Crystal	Space group	System	Functional	Remark	Result
rhombohedral Bi2Te3	R-3m	vanadium (V, which isn't a vacancy) on Bi's site	r2SCAN+rVV10	-	vanadium Bader net charge at a total defect charge of 0 1.22 e; vanadium Bader net charge at a total defect charge of -1 1.08 e
Ge(100)-(2×1), with one F on each dimer atom	-	etch step (*Ge)2GeF2 + H2O(g) → (*Ge)GeF2(OH) + *GeH (H2O breaking the Ge-Ge back bond; once the site has reacted with 1 F2), 1.28 nm² cell	r2SCAN+rVV10	its k-points omit Γ, so the gap may be too wide	slab valence band maximum (VBM) including surface states, relative to vacuum, before reaction -7.32 eV; lowest unoccupied orbital energy of the initial slab on the absolute vacuum scale -5.97 eV
hafnium zirconate	#7	Sb(Hf), net spin 1 μB at charge -2 and 0 μB at charge -3, in a metastable form at charge -3	DD-r2SCAN	one charge is never the lowest (negative U); the same atoms are lower as another defect; such values missed their lab check	Franck–Condon energy EFC in final charge state -2, from the ground-state geometry of initial charge state -3 1.22 eV; electron–phonon coupling strength (Huang–Rhys factor) in charge state -2, from the geometry of charge state -3 37; energy of the effective phonon mode at charge -2, 1D configuration coordinate for the -2/-3 transition 28 meV; energy of the effective phonon mode at charge -3, 1D configuration coordinate for the -2/-3 transition 21 meV
θ-aluminum(III) oxide	#12	Hf(Al)–Mg(Al) complex, charge -1, spin 1/2, on the Al site with 6 O at a mean 1.93 Å and the Al site with 6 O at a mean 1.93 Å, about C1 symmetry, nucleus: Al with 6 O at 1.82 to 1.94 Å, 3.04 Å from the atom with the most spin	DD-PBE0 on HSE06 geometries	-	integrated spin magnetization in the atom's Voronoi volume 0.010 electrons
hexagonal gallium mononitride	-	Cd(Ga)–Mg(Ga) complex, net spin 1 μB at charge -1 and 0 μB at charge -2	DFT-r2SCAN	the pair isn't bound at some charges; this method missed its lab check	(−/2−) double acceptor level above the valence band 0.76 eV; (−/2−) double acceptor level below the conduction band 1.60 eV
amorphous Ta2O5 with 4.7 OH per nm²	-	etch step *Ta + *OH + HF(g) → *Ta-F + H2O(g) (HF turning OH into H2O), at a site with one Ta that starts bonded to O at 1.90, O at 1.90, O at 1.90, O at 2.04, O at 2.09 and O at 2.10 Å, 1.27 nm² cell	r2SCAN+rVV10	one patch of a glass that a learned potential made; the saddle covers only a later part of the step; the surface is metastable, as it has a lower form; charges from the smooth valence density	transition-state Bader charge q of the reacting oxygen atom -1.29 e; transition-state Bader charge q of the reacting fluorine atom -0.80 e; transition-state Bader charge q of the reacting hydrogen atom 0.71 e
monoclinic hafnium(IV) oxide	-	Zr(Hf)–V(O) complex, charge -2, on the O site with 4 Hf at 2.14 to 2.25 Å, atom: Zr with 6 O at 2.11 to 2.30 Å, part of the defect	r2SCAN ΔSCF	such values missed their lab check, which had only other elements; the ground state's spin is unsure	ΔEB(Zr 3d) relative to Zr_Hf (q = 0) -3.10 eV; initial-state contribution to the Zr 3d core-level shift relative to substitutional Zr on the Hf site in charge state 0 -1.97 eV; final-state contribution to the Zr 3d core-level shift relative to Zr on the Hf site in charge state 0 -1.13 eV
amorphous InGaZnO4 (cooled at 270 K/ps)	-	Ga atom (with a share of the trapped electrons; neighbours O at 1.84, 1.93 and 1.98 Å; nearest metal Zn at 2.71 Å; 1.69 Å from the defect) at an O vacancy holding one H (charge -1; as H on metal; the missing O was bonded to 1 In, 1 Ga and 2 Zn; nearest metals Ga at 1.7 Å, Zn at 1.9 Å, In at 2.1 Å, Zn at 2.2 Å and Zn at 3.4 Å)	LAK on r2SCAN geometries	such values missed their lab check; a learned potential made the glass; metals trap two of the electrons, and in HSE06 such forms are almost never as stable as charge +1	NQCC C_Q for Ga-71 22.8 MHz; quadrupolar asymmetry 0.30
hafnium metal	#194	interstitial iridium (Ir(i)) diffusion	DFT-r2SCAN	-	Ir magnetic moment in the lowest-energy configuration 0 μB; defect relaxation volume in the ground state 24.1 Å³; shortest Ir-Hf distance in the lowest-energy state 2.49 angstrom
α-cristobalite SiO2(101) surface with 4.9 single silanol groups per nm²	-	C atom (in C10H10O3Sc; bonded to H, 2 C and Sc; C-C 1.47 to 1.52 Å, C-Sc 2.31 Å) of the adsorbed product of the step O-Sc(C5H5)2* + O3 → O-Sc(C5H5)(C5H5O3)* (earlier: ScCp3 binds at O-H and loses Cp as CpH), coverage 0.61 per nm²	HSE06 ΔSCF on r2SCAN+rVV10 geometries	its lab check passed, but had no case like this; the product may have lower forms	BE(C 1s) relative to E_vac of the surface prior to adsorption (single-line experimental calibration) 288.99 eV
zircon (ZrSiO4)	-	Pb(Si)	DFT-HSE06	this charge state isn't settled	minimum Pb–O interatomic distance in charge state -2 2.17 angstrom; off-centre displacement of the Pb atom at charge -2 0.72 angstrom
a-In–Ga–Zn–O with cation ratio In:Ga:Zn = 4:1:1	-	O atom (bonded to 3 In at 2.04 to 2.13 Å), defect-free, quenched sample 7	r2SCAN with semicore states	such values missed their lab check; a learned potential made the glass	¹⁷O quadrupolar coupling constant C_Q 4.99 MHz
regular As-As bond near the Al2O3/As-terminated GaAs(001) interface	-	1.5 Å into the GaAs from interface 2, the lower As-terminated (001) face of GaAs against Al2O3, total charge 0, reaction: among the atoms of As-As + H2, a step that breaks As-As, As-H, As-H, O-Al and Al-H and forms As-H, As-H and As-H	r2SCAN+rVV10	one path at one site in one model; not checked against measurements	EIS − E(site⁰) − E(H2, gas) 0.08 eV; ΔEFS vs. neutral site + H2(g) -0.24 eV
amorphous Ga-Zn oxide (Ga:Zn = 1:2)	-	Zn atom (bonded to 4 O; 3.24 Å from the defect) at an O vacancy holding two H (charge 0; as two H on metals; the missing O was bonded to 1 Ga and 3 Zn; nearest metals Ga at 1.8 Å, Zn at 2.1 Å, Zn at 2.2 Å, Zn at 3.1 Å and Zn at 3.2 Å)	DFT-r2SCAN	such values missed their lab check; a learned potential made the glass; includes a lasting rearrangement of the glass	⁶⁷Zn quadrupole coupling C_Q (eQV_zz/h) 37.9 MHz; quadrupolar asymmetry 0.17
Si28B24N54C8H10 model of amorphous SiBCN with 8 at.% hydrogen	-	reaction B-C + HBr → B-Br + H-C of one molecule with one B-C bond, at one 1.57 Å bond picked as typical, with the attacked B bonded to 2 N and 1 C, and the leaving C to 2 B and 2 Si at angles of 108°, 113° and 114° to the bond	PBE0-D3(BJ) on r2SCAN+rVV10 geometries	the glass is a bond-switching model; this glass's gap and easiest reactions may be those of defects	theoretical band gap at Γ of the host cell before the molecule is added 3.82 eV; theoretical band gap Eg of the simulation cell (Γ point, pre-reactive complex) 4.37 eV; theoretical Eg(Γ) at the transition state 4.24 eV; theoretical Eg(Γ) of the product cell 4.32 eV
SiH3CH3/Si-terminated NiSi2(111) with an Ni precoverage of 15.6 nm⁻²	-	1.15 nm² cell	r2SCAN+rVV10//rev-vdW-DF2	the same calculation in rev-vdW-DF2 missed its lab check on clean surfaces	adsorption energy (negative values indicate binding) -1.97 eV
amorphous SiO2 on an amorphous InGaZnO4 substrate	-	Ga atom (bonded to 4 O at 1.86 to 2.02 Å and 1 F at 1.97 Å; bonded to the added F; 2.4 Å into the amorphous InGaZnO4 from the interface) at an O vacancy with added H and F (charge +2; 2.9 Å into the amorphous InGaZnO4 from the interface) in a stack	PBEsol ΔSCF on HSE06 geometries	atoms' shifts narrowly missed their lab check; one small model of the interface; includes a wider rearrangement of the stack	ΔBE (Ga 2p, same atom, with defect minus without) 0.77 eV; initial-state component of the Ga 2p CLS vs. the same atom in the defect-free cell 0.72 eV; ΔEB^final(Ga 2p), screening term only, vs. the same atom without the defect 0.05 eV
SiO2/Si0.75Ge0.25(110) stack with the Si0.75Ge0.25 coherently strained to silicon	-	interstitial H (charge +1; 1.2 Å into the amorphous SiO2 from the interface; nearest its centre are H at 0.0 Å, O at 1.0 Å and Si at 2.3 Å) in a stack	PBEsol on HSE06 geometries	atoms' shifts narrowly missed their lab check; one small model of the interface	defect-induced initial-state O 1s CLS of a single atom at 1.0 Å from the centre of the defect 2.88 eV; defect-induced initial-state Si 2p CLS of a single atom at 2.3 Å from the centre of the defect 1.24 eV; defect-induced ΔEB(O 1s) (initial state, averaged over 2 atoms 2.5 Å from the defect center, lower of 2 distinct values there) 0.57 eV; change in O 1s binding energy on introducing the defect (initial-state model, single atom, higher in value of 2 kinds of site 2.5 Å from the defect centre) 0.70 eV; defect-induced initial-state Si 2p CLS of a single atom at 2.5 Å from the centre of the defect 0.89 eV; defect-induced initial-state O 1s CLS of a single atom at 2.7 Å from the centre of the defect 0.96 eV
Cr monomer at an A step (square microfacet) on Ir(111)	-	-	DFT-PBEsol	the same calculation in r2SCAN+rVV10 missed its lab check on barriers	Ed on the upper terrace (hop mechanism) 0.239 eV; diffusion barrier for hopping along the lower step edge 0.764 eV; hopping barrier for interlayer transport down the step, measured from the upper-edge site 0.472 eV; ESB for a descending hop (descent transition state relative to terrace transition state) 0.203 eV; step-edge exchange barrier for downward transport, referenced to the adatom at the upper edge 0.795 eV; Ehrlich–Schwoebel barrier for exchange (step-descent saddle energy minus terrace saddle energy) 0.525 eV
Rh(EtCp)(chd) adsorbed on Rh(111) precovered with 1.3 (EtCp) per nm²	-	1.57 nm² cell, chd: 1,3-cyclohexadiene	rev-vdW-DF2	-	total net Bader charge summed over the adsorbate atoms 0.04 e; change in surface work function after adsorption -0.57 eV; maximum harmonic vibrational wavenumber of the adsorbate 3142 cm^-1
[Sn(C2H3N3)2(H2O)3]²⁺ in aqueous solution	-	roughly square pyramidal, singlet, ligand bound by 2 ring N, protonated at ring N ×2; ligand, in any protonation state: 1,2,4-triazole	ωB97M-V/SMD//B3LYP-D4 with 12 explicit outer waters	-	total intrinsic atomic orbital (IAO) charge on the outer waters 0.36 e
initially bare cubic TaN(100), then modified (N replaced by 3 F: 5.2 per nm²)	-	recoil ejection of F from the surface, kick along the outward normal to the F atom, which has 2 F-Ta bonds to the surface and is outermost, 0.77 nm² cell at 0 K	PBEsol on r2SCAN geometries	not checked against measurements	vertical dissociation energy for removing a neutral fluorine atom at fixed geometry 6.23 eV
β-ZrF4(100) with one added ZrF4 unit	-	reaction Zr* + 4 F* + PEt3(g) → ZrF4(PEt3)(g) at the added Zr atom (originally bonded to 6 F), 1.54 nm² cell	r2SCAN+rVV10	not checked against measurements	overall energy of reaction per atom etched 1.05 eV
oxidative attack of H2O2 together with HF on the Si–Si bond of the silicon model cluster SiHF2-SiH3 in water	-	3 further explicit waters, etchant at 1 mol/L, its parts already together, multistep oxidation	ωB97M-V/SMD//B3LYP-D4	this method missed its lab check	Eel(reactant complex) − Eel(separated reactants) -31.1 kJ/mol; ΔEel(separated reactants → TS1, Si–O formation + H transfer) -14.6 kJ/mol; electronic energy change on forming the intermediate adduct from the isolated reactants -18.3 kJ/mol; electronic energy of the second transition state relative to the separated reactants (2 Si-O bonds form, Si-Si breaks and O-O breaks) 11.5 kJ/mol; product complex (PC) electronic energy relative to infinitely separated reactants -618.7 kJ/mol
zinc-blende gallium monophosphide	#216	P(Ga), charge +1, spin 1/2, about C3v symmetry, nucleus: P with 3 Ga at 2.34 to 2.35 Å and 1 P at 2.57 Å, with the most spin	DFT-HSE06	the isotropic part lacks core polarization	isotropic component of the phosphorus-31 hyperfine tensor 672 MHz; b(³¹P) (A∥ = a + 2b) 132 MHz
zircon-type hafnium(IV) silicate	-	Y(Hf)–V(O) complex, charge 0, spin 1/2, about Cs symmetry	DFT-HSE06	this charge is never the stable one	total net spin on hafnium atoms 0.05 electrons; total net spin on oxygen atoms 0.32 electrons; total net spin on silicon atoms 0.56 electrons; total net spin on yttrium atoms 0.06 electrons
thermal ALD of Cu on Cu(111) from [Cu(Me-amd)]2, then AlH3(N(CH3)3)	-	doses: 10 Pa for 2 s then 100 Pa for 10 s, with 5 s purges, Me-amd: N,N'-dimethylacetamidinate	a mean-field microkinetic model on rev-vdW-DF2 (worse than guessing on published processes)	this model missed its lab check; the precursor already loosens a ligand as it lands; the model has no sink for the precursor's carbon, so any that stays limits growth; unlimited, CVD-like growth from an endless supply of gas, off the film's composition, with solid Cu9Al4 favoured; the co-reactant alone keeps depositing its own metal	net number of Cu atoms deposited per unit area per cycle at 300 °C 28000 atoms/nm²
A-lanthanum sesquioxide	-	Ge(La)–Si(La) complex, charge 0, atom: O with 1 Si at 1.64 Å and 3 La at 2.53 to 3.26 Å, 1.6 Å from the defect	PBEsol ΔSCF on r2SCAN geometries	such values missed their lab check	O 1s BE shift referenced to the same crystallographic site in the pristine host 0.69 eV; O 1s XPS chemical shift vs. the mean of all oxygen sites in the defect-free crystal 0.82 eV
an O vacancy in amorphous In-Ga oxide (In:Ga = 3:1)	-	mean over 5 sites with 2 In + 1 Ga around the O site	DFT-HSE06	a learned potential made the glass; not checked against measurements	lowest single-hop migration barrier of the vacancy in charge state +2 0.66 eV
clean InAs(110) surface	-	reaction Si2H6(g) → SiH3* + SiH3* (dissociative adsorption; SiH3 goes to the In atom and SiH3 to the As atom) at two bonded surface atoms (bare In and bare As), 1.57 nm² cell	rev-vdW-DF2//r2SCAN+rVV10	r2SCAN+rVV10 missed its lab check on barriers	energy barrier measured from the adsorbed state 1.42 eV; ΔE‡ measured from the infinitely separated reactants 0.95 eV; activation energy of the reverse reaction 1.72 eV; maximum uphill energy along the reaction pathway, from any state to any later one 1.42 eV
dissociation of adsorbed SiH2I2 into adsorbed SiHI2 and adsorbed H on the Si-terminated (011) surface of PtSi (b < a < c setting) precovered with 6.3 Cl per nm²	-	1.58 nm² cell	r2SCAN+rVV10//rev-vdW-DF2	the same calculation in rev-vdW-DF2 missed its lab check on clean surfaces' barriers; the surface itself rearranges; it binds differently on the clean surface	ETS(covered) − ETS(clean), both relative to the gas phase 1.22 eV
a single W adatom on W(110) with Zr in a quarter of its top layer	-	-	r2SCAN+rVV10	not checked against measurements; the added element's arrangement is assumed	activation energy for adatom hopping along the easiest direction 2.528 eV